Calculated properties

Crystal	Space group	Case	Functional	Result
CuAl2-type AgIn₂	-	under 1 GPa pressure	HISS	density of electronic states g(E) within roughly 0.2 eV on either side of the Fermi level 0.299 states/eV per atom
hexagonal TiAl₂	P6₂22	at the lattice parameters of TiSi₂	TM	density of electronic states g(E) within roughly 0.2 eV on either side of the Fermi level 1.259 states/eV per atom
trigonal B₄N₂PAs	P3m1	under 6 GPa pressure	DFT-r2SCAN	density of electronic states g(E) within roughly 0.2 eV on either side of the Fermi level 0.054 states/eV per atom
tetragonal LaCuGa₂Al	I4̄m2	at the lattice parameters of LaAgGa₂Al	BEEF-vdW	density of electronic states g(E) within roughly 0.2 eV on either side of the Fermi level 0.298 states/eV per atom
hexagonal NbNi₆Ga	P6̄m2	-	vdW-DF-cx	density of electronic states g(E) within roughly 0.2 eV on either side of the Fermi level 0.470 states/eV per atom
tetragonal WCrN	P4/nmm	-	SCAN	density of electronic states g(E) within roughly 0.2 eV on either side of the Fermi level 0.396 states/eV per atom
rhombohedral cadmium germanium nitride	R3̄m	-	WC	density of electronic states g(E) within roughly 0.2 eV on either side of the Fermi level 0.179 states/eV per atom; mean Fermi velocity ⟨v_F⟩ 2.620 10⁵ m/s
monoclinic TaNbWMo₃	Pm	at the lattice parameters of TaNbWRu₃	SG4	density of electronic states g(E) within roughly 0.2 eV on either side of the Fermi level 0.496 states/eV per atom
tetragonal Cd₂SeTe	P4/mmm	-	TASK	density of electronic states g(E) within roughly 0.2 eV on either side of the Fermi level 0.153 states/eV per atom; mean Fermi velocity ⟨v_F⟩ 3.855 10⁵ m/s
orthorhombic TiNbSiGe	Pmm2	-	DFT (LDA)	density of electronic states g(E) within roughly 0.2 eV on either side of the Fermi level 0.605 states/eV per atom; mean Fermi velocity ⟨v_F⟩ 4.578 10⁵ m/s
tetragonal TiAuIn₂	P4/mmm	-	HSE12s+SOC	density of electronic states g(E) within roughly 0.2 eV on either side of the Fermi level 0.486 states/eV per atom; mean Fermi velocity ⟨v_F⟩ 5.089 10⁵ m/s
Nb2Ru3Co	R-3m	-	DFT-PBEsol	density of electronic states g(E) within roughly 0.2 eV on either side of the Fermi level 1.215 states/eV per atom; shear modulus (VRH average) 107.5 GPa; Young's modulus E in the Hill approximation 285.5 GPa; elastic tensor component C11 429.9 GPa; elastic tensor component C12 233.3 GPa; elastic tensor component C13 174.1 GPa
CaCu4In	F-43m	+1.5% uniaxial strain along [001], other dimensions held	LDA (VWN)	density of electronic states g(E) within roughly 0.2 eV on either side of the Fermi level 0.475 states/eV per atom
trigonal MgLaAlPb₂	P3m1	-	DFT-r2SCAN	density of electronic states g(E) within roughly 0.2 eV on either side of the Fermi level 0.126 states/eV per atom
trigonal MgLuNi₂P₂	P3̄m1	-	optB88-vdW	density of electronic states g(E) within roughly 0.2 eV on either side of the Fermi level 0.415 states/eV per atom
cubic RhIn₂	Fm3̄m	-	OFR2	density of electronic states g(E) within roughly 0.2 eV on either side of the Fermi level 0.514 states/eV per atom; mean Fermi velocity ⟨v_F⟩ 8.486 10⁵ m/s
tetragonal W₂SiP	P4mm	-	PBEsol+SOC	density of electronic states g(E) within roughly 0.2 eV on either side of the Fermi level 0.283 states/eV per atom; mean Fermi velocity ⟨v_F⟩ 5.959 10⁵ m/s
trigonal SrFe₂Sb₂	P3̄m1	-	DFT-r2SCAN	density of electronic states g(E) within roughly 0.2 eV on either side of the Fermi level 0.617 states/eV per atom; spin polarization near E_F -33.48 %; max. atomic spin moment m_s 3.044 μ_B
tetragonal CaLa₂SiN	P4/mmm	-	TM	density of electronic states g(E) within roughly 0.2 eV on either side of the Fermi level 0.439 states/eV per atom
hexagonal LiAgTe	P6̄m2	-	vdW-DF3-opt2	density of electronic states g(E) within roughly 0.2 eV on either side of the Fermi level 0.075 states/eV per atom
MgScHf	P4/nmm	-	HISS	density of electronic states g(E) within roughly 0.2 eV on either side of the Fermi level 0.621 states/eV per atom
ZrTiAgIn	P4mm	on the lattice of ZrTiCuIn	mBEEF	density of electronic states g(E) within roughly 0.2 eV on either side of the Fermi level 0.735 states/eV per atom
rhombohedral PdAuO₂	R3̄m	-	HSE12	density of electronic states g(E) within roughly 0.2 eV on either side of the Fermi level 0.396 states/eV per atom; mean Fermi velocity ⟨v_F⟩ 5.692 10⁵ m/s
Ti4N	Pm-3m	-	DFT-HSE06	density of electronic states g(E) within roughly 0.2 eV on either side of the Fermi level 0.712 states/eV per atom